Computed values

Crystal & System & Method & Remark & Dissociation energy at 0 K [eV] \\
\hline
gas-phase dissociation allyl → CH2=C=CH2 + H & parent molecule: allyl radical & CCSD(T)//ωB97X-D3(BJ) & not checked against measurements & 2.40 \\
gas-phase dissociation SnF4(thf) → SnF4 + THF & thf: tetrahydrofuran & PBE0-D3(BJ)//ωB97X-D3(BJ) & not checked against measurements & 0.99 \\
vapor-phase As(NH$_2$)$_3$ splitting into neutral As(NH$_2$)$_2$ and NH$_2$ fragments & - & ωB97M-V//ωB97X-D3(BJ) & not checked against measurements & 2.99 \\
gas-phase dissociation SiMe2(OMe) → SiMe2 + OCH3 & - & B2GP-PLYP-D3(BJ)//ωB97X-D3(BJ) & not checked against measurements & 3.83 \\
gas-phase dissociation SiH2(NMe2) → SiH2 + NMe2 & - & ωB97M-V//ωB97X-D3(BJ) & not checked against measurements & 2.86 \\
vapor-phase P(OH)$_2$ splitting into neutral P(OH) and OH fragments & - & PBE0-D3(BJ)//ωB97X-D3(BJ) & not checked against measurements & 3.99 \\
gas-phase dissociation AsEt → As + C2H5 & - & B2GP-PLYP-D3(BJ)//ωB97X-D3(BJ) & not checked against measurements & 2.20 \\
gas-phase GeHFCl fragmenting into GeHF and atomic chlorine & - & r2SCAN-D4//ωB97X-D3(BJ) & not checked against measurements & 2.81 \\
gas-phase dissociation SnH2Ph → SnHPh + H & - & PBE0-D3(BJ)//ωB97X-D3(BJ) & not checked against measurements & 1.90 \\
gas-phase dissociation SeMe(SMe) → Se(SMe) + CH3 & - & PBE0-D3(BJ)//ωB97X-D3(BJ) & not checked against measurements & 2.24 \\
gas-phase dissociation AlH2(NEt2) → AlH2 + NEt2 & - & PBE0-D3(BJ)//ωB97X-D3(BJ) & not checked against measurements & 3.78 \\
gas-phase dissociation BMe2(NCO) → BMe(NCO) + CH3 & - & PBE0-D3(BJ)//ωB97X-D3(BJ) & not checked against measurements & 4.24 \\
gas-phase dissociation MoO(Me-amd) → Mo(Me-amd) + O & Me-amd: N,N'-dimethylacetamidinato & ωB97M-V//ωB97X-D3(BJ) & not checked against measurements & 7.07 \\
the gas-phase dissociation TeOBr2 → TeOBr + Br & - & PBE0-D3(BJ)//ωB97X-D3(BJ) & not checked against measurements & 2.10 \\
the gas-phase dissociation Co(MeCp)(CO)2 → Co(CO)2 + MeCp & - & PBE0-D3(BJ)//ωB97X-D3(BJ) & not checked against measurements & 3.34 \\
gas-phase dissociation TiCl(NMe2)2 → Ti(NMe2)2 + Cl & - & B2GP-PLYP-D3(BJ)//ωB97X-D3(BJ) & not checked against measurements & 5.17 \\